Simulation summary

Q: What does HSE06 on r2SCAN geometries give for Ge-doped α-Ga₂O₃ (R-3c) with 6.25% of the Ga sites substituted (2.6×10²¹ cm⁻³) (periodic array of neutral dopants, at the undoped r2SCAN lattice, no spin-orbit coupling) (remark: not checked against measurements)?
A: The band velocity at the Fermi surface normalized to the undoped band's (corrected for the dopant array's band folding) is 1.05, the spectral weight of the unfolded band at the Fermi surface is 85 %, the germanium admixture in the band at the Fermi energy is 14 % and the projection of the pristine host band onto the atom the dopant replaces, at the Fermi surface is 3.2 %.

Task: estimate the LAK on r2SCAN+rVV10 geometries result for hexagonal 2H-MoTe₂ (P63/mmc) with Te sites 2.08% occupied by Se (5.4×10²⁰ dopants/cm³) (bulk layered crystal, periodic array of neutral dopants, at the undoped r2SCAN+rVV10 lattice, no spin-orbit coupling) (remark: not checked against measurements).
Answer: folding-corrected conduction band slope dE/dk relative to the undoped band's, at the energy one electron per dopant would fill up to 0.99, conduction-band spectral weight after unfolding, at the energy one electron per impurity atom would reach 98 %, Se-projected weight of the conduction band at the E_F expected for one electron per dopant 0.4 % and host CB weight on the substitution site before doping (at E_F for one electron per dopant) 0.5 %